DFT results

Calculations on Ga3 Mg3 Pd2 Ru1 [P-62m] with r²SCAN yield a bare intraband plasma frequency ħω_p of 4.10 eV, a lowest bulk plasmon energy of 15.23 eV, a quasi-static Q_LSPR (−ε_1/ε_2) at 633 nm of 0.51, a solar energy absorption of an opaque layer of 35 %, a light transmittance τ_v of a 10 nm layer of 30 % and a spectral width of the hyperbolic regime of 0.00 eV. Calculations on Co1 Ga2 Ti2 [I41/amd] with r²SCAN yield a bare intraband plasma frequency ħω_p of 2.37 eV, a smallest eigenvalue of the unscreened plasma frequency tensor of 1.72 eV, a lowest bulk plasmon energy of 15.60 eV, a solar energy absorption of an opaque layer of 46 %, a light transmittance τ_v of a 10 nm layer of 19 % and a spectral width of the hyperbolic regime of 0.00 eV. Calculations on Y2Rh5B4 [Fmmm] with r²SCAN yield a bare intraband plasma frequency ħω_p of 3.02 eV, a smallest eigenvalue of the unscreened plasma frequency tensor of 2.48 eV, a lowest bulk plasmon energy of 13.53 eV, a quasi-static Q_LSPR (−ε_1/ε_2) at 633 nm of 0.05, a solar energy absorption of an opaque layer of 46 % and a light transmittance τ_v of a 10 nm layer of 25 %. With r²SCAN, we obtain for Y5GeS4 [I4/m] a bare intraband plasma frequency ħω_p of 4.99 eV, a smallest eigenvalue of the unscreened plasma frequency tensor of 4.81 eV, a lowest bulk plasmon energy of 1.80 eV, an energy width of the transparent range above the plasmon of 0.00 eV, a solar energy absorption of an opaque layer of 46 % and a light transmittance τ_v of a 10 nm layer of 62 %. With r²SCAN, we obtain for Au1 Ca3 Pd2 [Cmmm] a bare intraband plasma frequency ħω_p of 4.99 eV, a smallest eigenvalue of the unscreened plasma frequency tensor of 4.82 eV, a lowest bulk plasmon energy of 10.51 eV, a quasi-static Q_LSPR (−ε_1/ε_2) at 633 nm of 1.5, a solar energy absorption of an opaque layer of 31 % and a light transmittance τ_v of a 10 nm layer of 47 %. With r²SCAN, we obtain for In1 Pd1 Zr1 [P-62m] a bare intraband plasma frequency ħω_p of 2.35 eV, a smallest eigenvalue of the unscreened plasma frequency tensor of 0.87 eV, a lowest bulk plasmon energy of 12.42 eV, a solar energy absorption of an opaque layer of 45 %, a light transmittance τ_v of a 10 nm layer of 19 % and a spectral width of the hyperbolic regime of 0.21 eV. Calculations on Au1 In1 Mg1 [P-62m] with r²SCAN yield a bare intraband plasma frequency ħω_p of 6.55 eV, a smallest eigenvalue of the unscreened plasma frequency tensor of 6.40 eV, a lowest bulk plasmon energy of 10.25 eV, a quasi-static Q_LSPR (−ε_1/ε_2) at 633 nm of 1.2, a solar energy absorption of an opaque layer of 20 % and a light transmittance τ_v of a 10 nm layer of 20 %. Calculations on Bi1 Ca2 Pt2 [C2/c] with r²SCAN yield a bare intraband plasma frequency ħω_p of 3.16 eV, a smallest eigenvalue of the unscreened plasma frequency tensor of 2.26 eV, a lowest bulk plasmon energy of 11.64 eV, a solar energy absorption of an opaque layer of 50 %, a light transmittance τ_v of a 10 nm layer of 29 % and a spectral width of the hyperbolic regime of 0.00 eV. With r²SCAN, we obtain for Al3 Sc2 Zn3 [Pm] a bare intraband plasma frequency ħω_p of 4.74 eV, a smallest eigenvalue of the unscreened plasma frequency tensor of 4.56 eV, a lowest bulk plasmon energy of 14.60 eV, a quasi-static Q_LSPR (−ε_1/ε_2) at 633 nm of 0.22, a solar energy absorption of an opaque layer of 38 % and a light transmittance τ_v of a 10 nm layer of 22 %. Calculations on Ca2 Ga3 Si1 Zn4 [P-4m2] with r²SCAN yield a bare intraband plasma frequency ħω_p of 5.57 eV, a smallest eigenvalue of the unscreened plasma frequency tensor of 4.25 eV, a lowest bulk plasmon energy of 13.29 eV, a solar energy absorption of an opaque layer of 38 %, a light transmittance τ_v of a 10 nm layer of 22 % and a spectral width of the hyperbolic regime of 0.00 eV. With r2SCAN+rVV10, we obtain for Ag1 Au1 Ba1 Sb2 [P4/nmm] a bare intraband plasma frequency ħω_p of 4.06 eV, a smallest eigenvalue of the unscreened plasma frequency tensor of 2.70 eV, a lowest bulk plasmon energy of 11.27 eV, a solar energy absorption of an opaque layer of 51 %, a light transmittance τ_v of a 10 nm layer of 30 % and a spectral width of the hyperbolic regime of 0.00 eV. With r²SCAN, we obtain for Cu2 In1 Pt6 [P42/mnm] a bare intraband plasma frequency ħω_p of 3.80 eV, a smallest eigenvalue of the unscreened plasma frequency tensor of 3.74 eV, a quasi-static Q_LSPR (−ε_1/ε_2) at 633 nm of 0.57, a solar energy absorption of an opaque layer of 30 %, a light transmittance τ_v of a 10 nm layer of 20 % and a spectral width of the hyperbolic regime of 0.00 eV. Calculations on ordered Hf0.5Ti0.5Pd7 [P4/mmm] with r²SCAN yield a bare intraband plasma frequency ħω_p of 4.10 eV, a smallest eigenvalue of the unscreened plasma frequency tensor of 3.62 eV, a lowest bulk plasmon energy of 8.47 eV, a quasi-static Q_LSPR (−ε_1/ε_2) at 633 nm of 0.20, a solar energy absorption of an opaque layer of 36 % and a light transmittance τ_v of a 10 nm layer of 17 %. With r²SCAN, we obtain for Au1 La2 Ni4 Sn3 [P-4m2] a bare intraband plasma frequency ħω_p of 3.82 eV, a smallest eigenvalue of the unscreened plasma frequency tensor of 2.65 eV, a lowest bulk plasmon energy of 12.92 eV, a quasi-static Q_LSPR (−ε_1/ε_2) at 633 nm of 0.32, a solar energy absorption of an opaque layer of 44 % and a light transmittance τ_v of a 10 nm layer of 36 %. With r²SCAN, we obtain for Ga1 Mg4 Sn4 [I4/mmm] a bare intraband plasma frequency ħω_p of 6.57 eV, a smallest eigenvalue of the unscreened plasma frequency tensor of 6.13 eV, a lowest bulk plasmon energy of 13.10 eV, a quasi-static Q_LSPR (−ε_1/ε_2) at 633 nm of 1.2, a solar energy absorption of an opaque layer of 17 % and a light transmittance τ_v of a 10 nm layer of 12 %. With r2SCAN+rVV10, we obtain for Bi1 In2 Sn2 [P-3m1] a bare intraband plasma frequency ħω_p of 8.13 eV, a smallest eigenvalue of the unscreened plasma frequency tensor of 7.28 eV, a lowest bulk plasmon energy of 12.52 eV, a quasi-static Q_LSPR (−ε_1/ε_2) at 633 nm of 1.4, a solar energy absorption of an opaque layer of 14 % and a light transmittance τ_v of a 10 nm layer of 10 %. With r²SCAN, we obtain for B2 HfCo [Pm-3m] a bare intraband plasma frequency ħω_p of 4.71 eV, a lowest bulk plasmon energy of 16.15 eV, a solar energy absorption of an opaque layer of 51 %, a light transmittance τ_v of a 10 nm layer of 29 % and a ⟨ε_2^inter⟩ (800–2500 nm) of 18. With r²SCAN, we obtain for Nb2 Rh1 Zn1 [Pmmm] a bare intraband plasma frequency ħω_p of 6.02 eV, a smallest eigenvalue of the unscreened plasma frequency tensor of 5.96 eV, a lowest bulk plasmon energy of 14.82 eV, a quasi-static Q_LSPR (−ε_1/ε_2) at 633 nm of 0.21, a solar energy absorption of an opaque layer of 36 % and a light transmittance τ_v of a 10 nm layer of 20 %. With r²SCAN, we obtain for Nb3V2W4 [P-3m1] a bare intraband plasma frequency ħω_p of 6.23 eV, a smallest eigenvalue of the unscreened plasma frequency tensor of 5.88 eV, a lowest bulk plasmon energy of 14.97 eV, a quasi-static Q_LSPR (−ε_1/ε_2) at 633 nm of 0.10, a solar energy absorption of an opaque layer of 33 % and a light transmittance τ_v of a 10 nm layer of 17 %. With r²SCAN, we obtain for Al1 La4 Mg1 Zn2 [R-3m] a bare intraband plasma frequency ħω_p of 3.17 eV, a smallest eigenvalue of the unscreened plasma frequency tensor of 3.03 eV, a lowest bulk plasmon energy of 11.50 eV, a quasi-static Q_LSPR (−ε_1/ε_2) at 633 nm of 0.16, a solar energy absorption of an opaque layer of 39 % and a light transmittance τ_v of a 10 nm layer of 20 %. With r²SCAN, we obtain for Au1 Ca2 Ga1 [P21/m] a bare intraband plasma frequency ħω_p of 3.86 eV, a smallest eigenvalue of the unscreened plasma frequency tensor of 2.34 eV, a lowest bulk plasmon energy of 11.13 eV, a quasi-static Q_LSPR (−ε_1/ε_2) at 633 nm of 0.97, a solar energy absorption of an opaque layer of 33 % and a light transmittance τ_v of a 10 nm layer of 45 %. Calculations on Al3 Ni2 Pd1 [P4/mmm] with r²SCAN yield a bare intraband plasma frequency ħω_p of 7.05 eV, a smallest eigenvalue of the unscreened plasma frequency tensor of 6.63 eV, a lowest bulk plasmon energy of 18.18 eV, a quasi-static Q_LSPR (−ε_1/ε_2) at 633 nm of 0.29, a solar energy absorption of an opaque layer of 35 % and a light transmittance τ_v of a 10 nm layer of 51 %. Calculations on Pt3 Rh1 Sr2 [R-3m] with r²SCAN yield a bare intraband plasma frequency ħω_p of 4.01 eV, a lowest bulk plasmon energy of 22.06 eV, a quasi-static Q_LSPR (−ε_1/ε_2) at 633 nm of 0.49, a solar energy absorption of an opaque layer of 38 %, a light transmittance τ_v of a 10 nm layer of 26 % and a spectral width of the hyperbolic regime of 0.00 eV. With r²SCAN, we obtain for Hf6 N1 O1 [R-3] a bare intraband plasma frequency ħω_p of 2.63 eV, a smallest eigenvalue of the unscreened plasma frequency tensor of 2.27 eV, a lowest bulk plasmon energy of 14.23 eV, a solar energy absorption of an opaque layer of 48 %, a light transmittance τ_v of a 10 nm layer of 26 % and a spectral width of the hyperbolic regime of 0.00 eV.